Simulation summary

Within r²SCAN, rhombohedral Cs2AuBr [R-3m] is found to have a ΔHf of -1.21 eV atom⁻¹.
Within r²SCAN, AgSO4 [P-1] (-3% biaxial strain in the (010) plane) is found to have a cell parameter a of 4.570 Å, a lattice constant b of 4.827 Å, a c lattice constant of 7.967 Å, a calculated density of 4.236 g/cm^3, an average nearest-neighbor distance of 1.591 Å and a min. S–1NN distance of 1.475 Å.
rhombohedral Pt3Ag5 [R-3m] was studied in GGA-PBEsol, where its lowest optical-branch frequency at the BZ center (negative for an imaginary mode) equals 79.69 cm-1, its 300 K lattice-scattering resistivity in the basal plane equals 5.372 μΩ cm, its phonon-limited resistivity along the c axis at 300 K equals 5.138 μΩ cm, its electron-phonon coupling constant λ equals 0.158 and its electronic mean free path at T = 300 K equals 22.30 nm.
Within vdW-DF-cx, HfTi5N6 [P4/mmm] is found to have a V/N of 9.8 A^3/atom.
tetragonal YCuOSe [P4/nmm] (under an applied pressure of 5 GPa) was studied in r²SCAN, where its V/N equals 15.6 A^3/atom.
monoclinic SrLa2F8 [C2/m] was studied in HSE, where its calculated bandgap energy equals 8.87 eV.
Within LDA, trigonal BaMgSbH [P3m1] is found to have a me* of 0.29 m_0.
HfZr3P4 [Pm-3m] was studied in PET-OMAD-S (machine-learned potential), where its ΔHf equals -1.41 eV atom⁻¹.
Within r²SCAN+rVV10, tetragonal calcium ferrate(VI) [I4_1/a] is found to have a ΔHf of -1.85 eV atom⁻¹.
Within PET-OMat-S (machine-learned potential), cubic HfPdAgSn [F-43m] (cell parameters taken from HfPdAgAl) is found to have a lowest optical-branch frequency at the BZ center (negative for an imaginary mode) of 122.2 cm-1.
Within r²SCAN, hexagonal Ba2Ga3Si [P6/mmm] (under biaxial strain of -2% in the (11-20) plane) is found to have a V/N of 26.9 A^3/atom.
Within OFR2, orthorhombic Ta2TiMoSi4 [Pmm2] is found to have an average DOS within approximately ±0.2 eV of the Fermi level of 0.435 states/eV per atom.
Within GGA-PBEsol, orthorhombic Cs2GeP2 [Ibam] (under biaxial strain of -2.4% in the (100) plane) is found to have a calculated minimum direct band gap of 1.565 eV.
orthorhombic FePd4Au [Pmmm] was studied in PET-OMat-S (machine-learned potential), where its V/N equals 15.3 A^3/atom.
cubic Rb3TeH [Pm-3m] was studied in LDA, where its lowest optical-branch frequency at the BZ center (negative for an imaginary mode) equals 43.16 cm-1, its one-third of the trace of the high-frequency dielectric tensor equals 4.229, its orientationally averaged refractive index in the long-wavelength limit equals 2.056 and its optical birefringence (extraordinary minus ordinary) equals 0.000.
LiHgCl3 [C2/m] was studied in rVV10, where its ΔHf equals -1.20 eV atom⁻¹.